DFT results

Q: What does PBE+rVV10L give for InSc2N3 in P-3m1, No. 164 (biaxial ε_∥ = +1.6%, (0001) plane)?
A: The total energy per atom referenced to zero strain is 7.819 meV atom⁻¹ and the avg. in-plane stress (+ = tension) is 6.620 GPa.